Compound  Case  Method  Remark  Result
amorphous InGaZnO4  O atom (bonded to 3 In; 2.67 Å from the defect) at an O vacancy with one H 2.3 Å away (charge +1; as H on metal; the missing O was bonded to 1 In, 1 Ga and 2 Zn; the metals nearest to the vacant site are Ga at 2.0 Å, Zn at 2.2 Å, Zn at 2.4 Å, In at 3.0 Å and Ga at 3.1 Å)  r²SCAN  not checked against measurements; a learned potential made the glass; without the cell's charged background, about 0.2 eV higher per unit of positive charge; with the core hole its sign may differ  initial-state O 1s binding-energy shift (relative to its element's mean in the defect-free film) -0.26 eV; initial-state O 1s binding-energy shift (relative to the same atom without the defect) 0.03 eV
CHCHC on Rh(100)  -  r²SCAN+rVV10//rev-vdW-DF2  the same calculation in rev-vdW-DF2 missed its lab check  formation energy (against CH4(g) and H2(g)) 3.17 eV
loss of one H atom from adsorbed Hf(NH2)Br2 to the Hf/N-terminated HfN(100) surface, leaving Hf(NH)Br2* and H*  -  r²SCAN+rVV10//rev-vdW-DF2  this method puts whole depositions too far uphill  reaction energy (each species adsorbed separately) -0.46 eV
H_i in a-SnO2  -  r²SCAN  a learned potential made the glass; not checked against measurements  standard deviation over sites of the lowest single-hop barrier (charge +1, the proton moves to another O) 0.31 eV
the gas-phase ion-pair formation e⁻ + BH(iPr)2 → B(iPr)2⁺ + H⁻ + e⁻  -  CCSD(T)//ωB97X-D3(BJ)  not checked against measurements  thermochemical threshold energy at 0 K 9.46 eV
aqueous H2O2/F⁻ oxidation of the Si-H bond, with Si(SiH3)2F-H as a cluster model of silicon  3 further explicit waters, etchant at 1 mol/L, its parts already together, multistep oxidation  PBE0-D3(BJ)/SMD//B3LYP-D4  this method missed its lab check  Gibbs energy of the reactant complex relative to the separated reactants (25 °C) 18.8 kJ/mol; Gibbs energy of the intermediate relative to the separated reactants (adduct, 25 °C) 19.8 kJ/mol; Gibbs energy of the second transition state relative to the separated reactants (H-O forms, Si-H breaks, O-O breaks and H transfer, 25 °C) 62.5 kJ/mol; Gibbs energy of the product complex relative to the separated reactants (25 °C) -430.3 kJ/mol
TiCp adsorbed on Si/Ti-terminated Ti5Si3(0001)  -  rev-vdW-DF2  -  net Bader charge on the adsorbate 0.72 e; work function change on adsorption (one adsorbate per 1.44 nm²) -0.24 eV; highest harmonic wavenumber of the adsorbate 3154 cm-1
fluorinated monoclinic HfO2(-111) surface (18.3 F/nm²)  C atom (bonded to 2 C and 2 Co) of intact adsorbed dicobalt hexacarbonyl tert-butylacetylene, coverage 0.76 per nm²  HSE06 ΔSCF on r²SCAN+rVV10 geometries  its lab check passed, but had no case like this; the surface is metastable, as it has a lower form; a bond of the surface opens; less sure, as electrons probably drifted into a level that the hole pulls down  core-level C 1s binding energy (from the vacuum level of the adsorbate-free surface, calibrated to one measured line) 290.43 eV